According to optB88-vdW, TaPt (space group P4/nmm) (remark: without LO-TO splitting) has a highest phonon wavenumber at q = 0 (without LO–TO splitting) of 174 cm-1.